crystal & case & functional & remark & 298 K reaction enthalpy [eV] \\
\hline
the reaction Cu(hfac)(cod)(g) + 3 Al(CH3)3(g) → CuAl2(s) + Al(hfac)(CH3)2(g) + cod(g) + 7/3 CH3CCH(g) + 35/6 H2(g) & cod: 1,5-cyclooctadiene, hfac: hexafluoroacetylacetonate & ωB97M-V with measured sublimation enthalpies and rev-vdW-DF2's formation energy of the solid & this method missed its lab check & 3.93 \\
the reaction W(C6H6)2(g) + 15/2 O2(g) → W(s) + C6H6(g) + 6 CO2(g) + 3 H2O(g) & - & CCSD(T) with measured sublimation enthalpies & - & -34.94 \\
reaction Pt(CH3)2(cod)(g) + 20 N2O(g) → Pt(s) + 10 CO2(g) + 9 H2(g) + 20 N2(g) & cod: 1,5-cyclooctadiene & ωB97M(2) with measured sublimation enthalpies & the same calculation in ωB97M-V missed its lab check & -58.88 \\
reaction Co(iPr-amd)2(g) + 2 SiH3CH3(g) → CoSi2(s) + 2 HiPr-amd(g) + C2H4(g) + 3 H2(g) & HiPr-amd: N,N'-diisopropylacetamidine, iPr-amd: N,N'-diisopropylacetamidinate & ωB97M(2) with measured sublimation enthalpies and rev-vdW-DF2's formation energy of the solid & the same calculation in ωB97M-V missed its lab check & -0.92 \\
reaction 1/2 [RhCl(PF3)2]2(g) + 1/6 B2H6(g) → Rh(s) + 1/3 BCl3(g) + 2 PF3(g) + 1/2 H2(g) & - & ωB97M-V with measured sublimation enthalpies & this method missed its lab check & 0.16 \\
conversion of Ni(CO)4(g) + 2 Al(CH3)2Cl(g) into NiAl(s) + Al(CH3)Cl2(g) + 4 CO(g) + 3 CH3(g) & - & ωB97M-V with measured sublimation enthalpies and rev-vdW-DF2's formation energy of the solid & this method missed its lab check & 4.93 \\
overall reaction 5 Mo(C6H6)2(g) + 3 SiH3N(CH3)2(g) → Mo5Si3(s) + 10 C6H6(g) + 3 CH3NCH2(g) + 6 H2(g) & - & ωB97M(2) with measured sublimation enthalpies and rev-vdW-DF2's formation energy of the solid & the same calculation in ωB97M-V missed its lab check & -5.77 \\
reaction 5 TiCpCl3(g) + 23 SiH4(g) → Ti5Si3(s) + 5 cyclo[CH(SiH3)CHCHCHCH](g) + 15 SiH3Cl(g) + 16 H2(g) & - & CCSD(T) with measured sublimation enthalpies and rev-vdW-DF2's formation energy of the solid & - & 4.49 \\
reaction Co(acac)2(g) + 16 N2O(g) → Co(s) + 10 CO2(g) + 7 H2(g) + 16 N2(g) & acac: acetylacetonate & ωB97M(2) with measured sublimation enthalpies & the same calculation in ωB97M-V missed its lab check & -46.37 \\
the reaction Ti(C6H6)2(g) + 2/3 Si3H8(g) → TiSi2(s) + C6H6(g) + 3 C2H2(g) + 8/3 H2(g) & - & CCSD(T) with measured sublimation enthalpies and rev-vdW-DF2's formation energy of the solid & - & 4.03 \\
the reaction Ti(N(CH3)2)3Cp(g) + SiH4(g) → TiSi(s) + 3 CH3NCH2(g) + 5/2 C2H4(g) + H2(g) & - & ωB97M(2) with measured sublimation enthalpies and rev-vdW-DF2's formation energy of the solid & the same calculation in ωB97M-V missed its lab check & 3.64 \\
reaction 2 NiCp2(g) + 3 Al(CH3)3(g) → Ni2Al3(s) + 69/14 CpH(g) + 61/14 CH4(g) & - & ωB97M-V with measured sublimation enthalpies and rev-vdW-DF2's formation energy of the solid & this method missed its lab check & -4.50 \\
reaction 2 [AlH(CH3)2]2(g) + 1/3 [CuI]3(g) → CuAl(s) + 2 Al(CH3)3(g) + Al(CH3)2I(g) + 2 H2(g) & - & ωB97M(2) with measured sublimation enthalpies and rev-vdW-DF2's formation energy of the solid & the same calculation in ωB97M-V missed its lab check & 0.26 \\
the reaction Ni(CH2CHCH2)2(g) + 4 chd(g) → Ni(s) + 4 C6H6(g) + 3 C2H4(g) + 3 H2(g) & chd: 1,3-cyclohexadiene & ωB97M-V with measured sublimation enthalpies & this method missed its lab check & -1.97 \\
reaction TiCpCl3(g) + 3 Al(C2H5)3(g) → TiAl(s) + AlCp(g) + AlCl3(g) + 9 C2H4(g) + 9/2 H2(g) & - & ωB97M(2) with measured sublimation enthalpies and rev-vdW-DF2's formation energy of the solid & the same calculation in ωB97M-V missed its lab check & 8.66 \\
reaction Ir(hfac)(CO)2(g) + 5/2 H2(g) → Ir(s) + 2 CF3CHO(g) + 2 CO(g) + CH4(g) & hfac: hexafluoroacetylacetonate & ωB97M(2) with measured sublimation enthalpies & the same calculation in ωB97M-V missed its lab check & 0.95 \\
reaction CuI(g) → Cu(s) + 1/2 I2(g) & - & CCSD(T) with measured sublimation enthalpies & - & -1.35 \\